substitutional molybdenum impurity at the Σ5 (210)[001] symmetric tilt grain boundary in face-centered cubic copper, one Mo atom per 0.14 nm² of boundary, pulled along its normal at 0 K with the lateral lattice held, 30-site bicrystal 3.6 Å across at its narrowest with boundaries 12 Å apart by PBEsol (remark: not checked against measurements; too small to tell from the scatter between runs) => change in ideal tensile strength relative to the clean grain boundary 8.0 %